Simulation summary

Crystal  Space group  System  Method  Remark  Result
polar orthorhombic Hf₀.₅Zr₀.₅O₂ (space group 29) with cation-site Zn at 3.12% and compensating O vacancies on 1.56% of the O sublattice  -  clamped to the polar phase's (001) plane at 0% biaxial strain, in its own lowest orientation, one quasi-random Zr16Hf15ZnO63 cell  PBEsol  not checked against measurements  shortest pseudocubic lattice parameter 5.033 angstrom; intermediate pseudocubic lattice parameter 5.069 angstrom; longest cell edge in the pseudocubic setting 5.236 angstrom
interstitial chlorine in amorphous gallium zinc oxide (Ga:Zn = 5:1)  -  -  HISS  a learned potential made the glass; not checked against measurements; a lower hop is often missed; one hop doesn't show how mobile it is  standard deviation across sites of the lowest single-hop activation energy of Cl, charge -1 0.53 eV
amorphous GaZnO_x (Ga/Zn = 2/1)  -  O atom (bonded to 2 Ga and 1 Zn; 2.47 Å from the defect) at an O vacancy holding one H (charge -1; as H on metal; the missing O was bonded to 3 Ga; nearest metals Ga at 1.7 Å, Ga at 1.8 Å, Ga at 2.2 Å, Zn at 2.9 Å and Ga at 3.1 Å)  r²SCAN  not checked against measurements; a learned potential made the glass; metals trap two of the electrons; without the cell's charged background, about 0.2 eV higher per unit of positive charge; with the core hole its sign may differ  O 1s XPS binding energy shift (initial-state approximation) referenced to the mean of all O sites in the defect-free film -0.07 eV; defect-induced initial-state shift in the O 1s binding energy of the same atom -0.28 eV
monoclinic zirconia  P2₁/c  pair made of carbon replacing oxygen and scandium replacing zirconium, charge +1, spin 1, on the O site with 3 Zr at a mean 2.09 Å, about C1 symmetry, nucleus: O with 1 C at 1.31 Å, 1 Sc at 2.18 Å and 2 Zr at 2.22 to 2.86 Å, 1.31 Å from the atom with the most spin  PBEsol on HSE06 geometries  -  ¹⁷O hyperfine coupling (Axx + Ayy + Azz)/3 -3.89 MHz; ¹⁷O anisotropic HFCC A_aniso (A∥ = A_iso + 2A_aniso) 11.0 MHz; ¹⁷O quadrupole coupling constant -4.91 MHz; N↑ − N↓ in the atom's Voronoi cell 0.274 electrons